Simulation summary

the reaction Ru(dmpd)2* → Ru(dmpd)* + dmpd* on Ru(10-15) precovered with 1.2 dmpd per nm² (1.69 nm² cell, dmpd: 2,4-dimethylpentadienyl) was studied in r2SCAN+rVV10//rev-vdW-DF2 (remark: the same calculation in rev-vdW-DF2 missed its lab check on clean surfaces' barriers; a lower path may have been missed; the saddle is mainly another motion than the bond's breaking; DFT didn't follow the whole path), where its Ea,app (from the gas-phase reactant) equals -3.30 eV.
the reaction Ir(MeCp)(chd)* → Ir(MeCp)* + chd* on Ir(211) precovered with 7.7 O per nm² (1.82 nm² cell, chd: 1,3-cyclohexadiene) was studied in r2SCAN+rVV10//rev-vdW-DF2 (remark: the same calculation in rev-vdW-DF2 missed its lab check on clean surfaces' barriers; the barrier may be far too high, as the path may not begin at the reactant's lowest pose; any barrier to entering the layer is left out; DFT didn't follow the whole path), where its Ea,app (from the gas-phase reactant) equals -1.77 eV.
Within rev-vdW-DF2, the reaction CH3OH* → CH3O* + H* on Rh(111) precovered with 2.5 Me-amd per nm² (1.57 nm² cell, Me-amd: N,N'-dimethylacetamidinate) (remark: this method missed its lab check on clean surfaces' barriers; any barrier to entering the layer is left out) is found to have an Ea,app (from the gas-phase reactant) of 0.02 eV.
Within optB88-vdW//rev-vdW-DF2, the reaction Mo((CH3)3CN)2Cl2* → Mo(CH3C(CH2)(CH3)N)((CH3)3CN)Cl2* + H* on Mo(110) precovered with 14.3 Al per nm² (1.75 nm² cell) (remark: the same calculation in rev-vdW-DF2 missed its lab check on clean surfaces' barriers) is found to have an Ea,app (from the gas-phase reactant) of -1.67 eV.